the reaction Zr(CH3)Cp2* → Zr(CH3)(Cp)* + (Cp)* on Si-terminated ZrSi2(021) (axes c < a < b)
functional: harmonic transition-state theory on rev-vdW-DF2
remark: this method missed its lab check on barriers; DFT didn't follow the whole path; further bonds break past the saddle
log10 of the forward rate constant in s⁻¹ at 200 °C: 6.0
log10 of the forward rate constant in s⁻¹ at 300 °C: 7.3
log10 of the forward rate constant in s⁻¹ at 400 °C: 8.3
log10 k_b (s⁻¹ per site, unit coverages) at 300 °C: 4.3

elementary step N2O* → N2* + O* on EtCp-covered Ru(0001) (1.9 EtCp nm⁻²), 1.59 nm² cell
functional: harmonic transition-state theory on optB88-vdW//rev-vdW-DF2
remark: the same calculation in rev-vdW-DF2 missed its lab check on clean surfaces' barriers; the barrier may be too high, as the path starts above the reactants' lowest state; the saddle has no imaginary mode on a rigid slab; the saddle is mainly another motion than the bond's breaking
log10 of the forward rate constant in s⁻¹ at 200 °C: 7.9
log10 of the forward rate constant in s⁻¹ at 300 °C: 8.8
log10 of the forward rate constant in s⁻¹ at 400 °C: 9.5
log10 k_b (s⁻¹ per site, unit coverages) at 300 °C: -14.9
log10(s_r) at 300 °C, with s_r the reactive sticking coefficient without blocking by the layer: 0.0

step N2H4* + F* → NH2NH* + HF* on Ir(111) with a preadsorbed F coverage of 7.8 nm⁻², 1.03 nm² cell
functional: harmonic transition-state theory on optB88-vdW//rev-vdW-DF2
remark: the same calculation in rev-vdW-DF2 missed its lab check on clean surfaces' barriers; a lower minimum lies just before the saddle; may be too fast, as any rise to the separated fragments isn't counted
common logarithm of the rate constant of the forward reaction in s⁻¹ per site, at 200 °C and unit coverages: 7.9
common logarithm of the rate constant of the forward reaction in s⁻¹ per site, at 300 °C and unit coverages: 8.9
common logarithm of the rate constant of the forward reaction in s⁻¹ per site, at 400 °C and unit coverages: 9.5

reaction Ta(N(CH3)2)3(NH2)* → Ta(N(CH3)2)3* + NH2* on N-terminated ε-TaN(10-11)
functional: harmonic transition-state theory on RPBE//rev-vdW-DF2
remark: a much lower path may exist
log10 of the forward rate constant in s⁻¹ at 200 °C: 6.7
log10 of the forward rate constant in s⁻¹ at 300 °C: 8.2
log10 of the forward rate constant in s⁻¹ at 400 °C: 9.3
log10 k_b (s⁻¹ per site, unit coverages) at 300 °C: -0.5

BHF(ads) → BH(ads) + F(ads) on the Mo(321) surface
functional: harmonic transition-state theory on r2SCAN+rVV10//rev-vdW-DF2
remark: the same calculation in rev-vdW-DF2 missed its lab check on barriers
log10 of the forward rate constant in s⁻¹ at 200 °C: 9.4
log10 of the forward rate constant in s⁻¹ at 300 °C: 10.0
log10 of the forward rate constant in s⁻¹ at 400 °C: 10.5
log10 k_b (s⁻¹ per site, unit coverages) at 300 °C: 1.7

CH2CH2OH(ads) → CHCH2OH(ads) + H(ads) on the Co(0001) surface
functional: harmonic transition-state theory on rev-vdW-DF2
remark: this method missed its lab check on barriers
log10 of the forward rate constant in s⁻¹ at 200 °C: 10.0
log10 of the forward rate constant in s⁻¹ at 300 °C: 10.6
log10 of the forward rate constant in s⁻¹ at 400 °C: 11.0
log10 k_b (s⁻¹ per site, unit coverages) at 300 °C: 7.8

BBB(ads) → B2(ads) + B(ads) on the Rh(111) surface
functional: harmonic transition-state theory on r2SCAN+rVV10//rev-vdW-DF2
remark: the same calculation in rev-vdW-DF2 missed its lab check on barriers; the slab's lower magnetic state isn't used
log10 of the forward rate constant in s⁻¹ at 200 °C: 6.6
log10 of the forward rate constant in s⁻¹ at 300 °C: 7.7
log10 of the forward rate constant in s⁻¹ at 400 °C: 8.5
log10 k_b (s⁻¹ per site, unit coverages) at 300 °C: 7.9

formation of Al(CH3CH(CH2)CH3)2* and acac* from (acac)Al(CH3CH(CH2)CH3)2* on RhAl(110) terminated by both Al and Rh atoms, acac: acetylacetonate
functional: harmonic transition-state theory on rev-vdW-DF2
remark: this method missed its lab check on barriers; the barrier may be too low, as DFT didn't follow the whole path; DFT didn't follow the whole path
log10 of the forward rate constant in s⁻¹ at 200 °C: 4.1
log10 of the forward rate constant in s⁻¹ at 300 °C: 6.3
log10 of the forward rate constant in s⁻¹ at 400 °C: 7.8
log10 k_b (s⁻¹ per site, unit coverages) at 300 °C: 7.6
log10 of the reaction probability per gas-surface collision at 300 °C: -0.1

BCl* dissociation to B* and Cl* on the Cu(111) surface
functional: harmonic transition-state theory on RPBE//rev-vdW-DF2
log10 of the forward rate constant in s⁻¹ at 200 °C: -7.2
log10 of the forward rate constant in s⁻¹ at 300 °C: -3.8
log10 of the forward rate constant in s⁻¹ at 400 °C: -1.3
log10 k_b (s⁻¹ per site, unit coverages) at 300 °C: 8.5

the reaction Al(CH3CH(CH2)CH3)2* + TiCpCl3* → Al(CH3CH(CH2)CH3)2Cl* + TiCpCl2* on Al-terminated Al3Ti(110)
functional: harmonic transition-state theory on r2SCAN+rVV10//rev-vdW-DF2
remark: the same calculation in rev-vdW-DF2 missed its lab check on barriers; may include the slab's own magnetism; the program warned about an electronic state; a lower minimum lies just before the saddle
common logarithm of the rate constant of the forward reaction in s⁻¹ per site, at 200 °C and unit coverages: 11.1
common logarithm of the rate constant of the forward reaction in s⁻¹ per site, at 300 °C and unit coverages: 11.1
common logarithm of the rate constant of the forward reaction in s⁻¹ per site, at 400 °C and unit coverages: 11.1

surface reaction MoOCl2(a) → MoCl2(a) + O(a) on the Si termination of hexagonal MoSi2(10-11)
functional: harmonic transition-state theory on optB88-vdW//rev-vdW-DF2
remark: the same calculation in rev-vdW-DF2 missed its lab check on barriers
log10 of the forward rate constant in s⁻¹ at 200 °C: 0.0
log10 of the forward rate constant in s⁻¹ at 300 °C: 2.3
log10 of the forward rate constant in s⁻¹ at 400 °C: 3.9

the reaction ScBr3* + Al* → ScBr2* + AlBr* on Al/Sc-terminated Al3Sc(111)
functional: harmonic transition-state theory on r2SCAN+rVV10//rev-vdW-DF2
remark: the same calculation in rev-vdW-DF2 missed its lab check on barriers
common logarithm of the rate constant of the forward reaction in s⁻¹ per site, at 200 °C and unit coverages: 2.4
common logarithm of the rate constant of the forward reaction in s⁻¹ per site, at 300 °C and unit coverages: 4.1
common logarithm of the rate constant of the forward reaction in s⁻¹ per site, at 400 °C and unit coverages: 5.4
log10 k_b (s⁻¹ per site, unit coverages) at 300 °C: 10.7

fragmentation SiBrN(CH3)2(a) → N(CH3)2(a) + SiBr(a) on (210)-oriented TiSi with silicon termination (axis convention b < c < a)
functional: harmonic transition-state theory on rev-vdW-DF2
remark: this method missed its lab check on barriers
log10 of the forward rate constant in s⁻¹ at 200 °C: 4.8
log10 of the forward rate constant in s⁻¹ at 300 °C: 6.4
log10 of the forward rate constant in s⁻¹ at 400 °C: 7.5
log10 k_b (s⁻¹ per site, unit coverages) at 300 °C: 10.7

the reaction HfCpN* → HfN* + (Cp)* on Hf/N-terminated HfN(100)
functional: harmonic transition-state theory on rev-vdW-DF2
remark: this method missed its lab check on barriers; the program warned about an electronic state; DFT didn't follow the whole path
log10 of the forward rate constant in s⁻¹ at 200 °C: 3.8
log10 of the forward rate constant in s⁻¹ at 300 °C: 5.3
log10 of the forward rate constant in s⁻¹ at 400 °C: 6.4
log10 k_b (s⁻¹ per site, unit coverages) at 300 °C: 9.1

the reaction MoO(HCl)(NH2)Cl* → MoO(NH2)Cl* + HCl* on Mo/N-terminated β-Mo2N(001)
functional: harmonic transition-state theory on r2SCAN+rVV10//rev-vdW-DF2
remark: the same calculation in rev-vdW-DF2 missed its lab check on barriers
log10 of the forward rate constant in s⁻¹ at 200 °C: 9.1
log10 of the forward rate constant in s⁻¹ at 300 °C: 9.7
log10 of the forward rate constant in s⁻¹ at 400 °C: 10.1
log10 k_b (s⁻¹ per site, unit coverages) at 300 °C: 6.1

surface reaction Al(CH3)3_ads → Al(CH3)2_ads + CH3_ads at the Al/Co-terminated (110) surface of CoAl
functional: harmonic transition-state theory on optB88-vdW//rev-vdW-DF2
remark: the same calculation in rev-vdW-DF2 missed its lab check on barriers; it probably has a faster way to split; DFT didn't follow the whole path
log10 of the forward rate constant in s⁻¹ at 200 °C: 11.6
log10 of the forward rate constant in s⁻¹ at 300 °C: 11.7
log10 of the forward rate constant in s⁻¹ at 400 °C: 11.8
log10 k_b (s⁻¹ per site, unit coverages) at 300 °C: 4.9
log10 of the reaction probability per gas-surface collision at 300 °C: 0.0

SiClI3* → SiClI2* + I* on the Si-terminated CoSi2(111) surface
functional: harmonic transition-state theory on rev-vdW-DF2
remark: this method missed its lab check on barriers
log10 of the forward rate constant in s⁻¹ at 200 °C: 10.3
log10 of the forward rate constant in s⁻¹ at 300 °C: 10.8
log10 of the forward rate constant in s⁻¹ at 400 °C: 11.2
log10 k_b (s⁻¹ per site, unit coverages) at 300 °C: -1.8
log10 of the reaction probability per gas-surface collision at 300 °C: -1.0

formation of NH2* and HF* from NH3* and F* on the Si-terminated (011) facet of MnP-type RhSi (b < a < c setting)
functional: harmonic transition-state theory on r2SCAN+rVV10//rev-vdW-DF2
remark: the same calculation in rev-vdW-DF2 missed its lab check on barriers; the saddle is mainly another motion than the bond's breaking
common logarithm of the rate constant of the forward reaction in s⁻¹ per site, at 200 °C and unit coverages: -3.2
common logarithm of the rate constant of the forward reaction in s⁻¹ per site, at 300 °C and unit coverages: -0.5
common logarithm of the rate constant of the forward reaction in s⁻¹ per site, at 400 °C and unit coverages: 1.4
log10 k_b (s⁻¹ per site, unit coverages) at 300 °C: 12.0

HfSi(210) surface reaction CH3CH2CH2CH* → CH3CH2CH2C* + H* (Si-terminated slab, cell edges b < c < a)
functional: harmonic transition-state theory on optB88-vdW//rev-vdW-DF2
remark: the same calculation in rev-vdW-DF2 missed its lab check on barriers
log10 of the forward rate constant in s⁻¹ at 200 °C: 2.8
log10 of the forward rate constant in s⁻¹ at 300 °C: 4.6
log10 of the forward rate constant in s⁻¹ at 400 °C: 6.0
log10 k_b (s⁻¹ per site, unit coverages) at 300 °C: 6.8

SiHI* dissociation to SiH* and I* on C54-phase TiSi2(131) with mixed Si/Ti termination (indexed with a < b < c)
functional: harmonic transition-state theory on rev-vdW-DF2
remark: this method missed its lab check on barriers
log10 of the forward rate constant in s⁻¹ at 200 °C: 11.9
log10 of the forward rate constant in s⁻¹ at 300 °C: 12.0
log10 of the forward rate constant in s⁻¹ at 400 °C: 12.0
log10 k_b (s⁻¹ per site, unit coverages) at 300 °C: 7.5

dissociation of adsorbed CH3OH into adsorbed CH3 and OH on the Si-terminated Mo3Si(110) surface
functional: harmonic transition-state theory on r2SCAN+rVV10//rev-vdW-DF2
remark: the same calculation in rev-vdW-DF2 missed its lab check on barriers
log10 of the forward rate constant in s⁻¹ at 200 °C: -2.4
log10 of the forward rate constant in s⁻¹ at 300 °C: 0.4
log10 of the forward rate constant in s⁻¹ at 400 °C: 2.3
log10 k_b (s⁻¹ per site, unit coverages) at 300 °C: -11.1
log10 of the reaction probability per gas-surface collision at 300 °C: -9.2

Ru–ligand bond scission in Ru(CH3C(CH2)C(CH2)CH2)(CO)3* giving Ru(CO)3* + CH3C(CH2)C(CH2)CH2* over Al-terminated RuAl(100)
functional: harmonic transition-state theory on RPBE//rev-vdW-DF2
log10 of the forward rate constant in s⁻¹ at 200 °C: 12.9
log10 of the forward rate constant in s⁻¹ at 300 °C: 12.9
log10 of the forward rate constant in s⁻¹ at 400 °C: 12.9
log10 k_b (s⁻¹ per site, unit coverages) at 300 °C: -2.6

reaction Co(iPr-amd)* + H* → Co* + HiPr-amd* on Co/Si-terminated CoSi(100), HiPr-amd: N,N'-diisopropylacetamidine, iPr-amd: N,N'-diisopropylacetamidinate
functional: harmonic transition-state theory on optB88-vdW//rev-vdW-DF2
remark: the same calculation in rev-vdW-DF2 missed its lab check on barriers; only an estimate, as no saddle converged
common logarithm of the rate constant of the forward reaction in s⁻¹ per site, at 200 °C and unit coverages: -6.5
common logarithm of the rate constant of the forward reaction in s⁻¹ per site, at 300 °C and unit coverages: -2.9
common logarithm of the rate constant of the forward reaction in s⁻¹ per site, at 400 °C and unit coverages: -0.3
log10 k_b (s⁻¹ per site, unit coverages) at 300 °C: 4.1

the reaction CHCHNH2* → CHCHNH* + H* on Al/Ni-terminated NiAl(110)
functional: harmonic transition-state theory on optB88-vdW//rev-vdW-DF2
remark: the same calculation in rev-vdW-DF2 missed its lab check on barriers
log10 of the forward rate constant in s⁻¹ at 200 °C: 8.5
log10 of the forward rate constant in s⁻¹ at 300 °C: 9.3
log10 of the forward rate constant in s⁻¹ at 400 °C: 10.0
log10 k_b (s⁻¹ per site, unit coverages) at 300 °C: 4.9